Simulation summary

At the DD-RSH-CAM level, Cu incorporated on the Ta sublattice (CuTa) in ferroelectric lithium tantalate (R3c) shows a shortest Cu–O bond length, q = +4 of 1.83 Å, an off-centre displacement of the Cu atom at charge +4 of 0.74 Å, a shortest Cu–O bond length, q = +2 of 1.80 Å, an off-centre displacement of the Cu atom at charge +2 of 0.56 Å, a shortest Cu–O bond length, q = -2 of 1.95 Å and an off-centre displacement of the Cu atom at charge -2 of 0.08 Å. According to r2SCAN, Cu incorporated on the Sn sublattice (CuSn) in zinc orthostannate (Zn₂SnO₄) (P4₁22) (remark: this charge state isn't settled) has a shortest Cu–O bond length, q = +1 of 1.94 Å, an off-centre displacement of the Cu atom at charge +1 of 0.07 Å, a shortest Cu–O bond length, q = 0 of 1.92 Å, an off-centre displacement of the Cu atom at charge 0 of 0.06 Å, a shortest Cu–O bond length, q = -1 of 1.99 Å and an off-centre displacement of the Cu atom at charge -1 of 0.03 Å.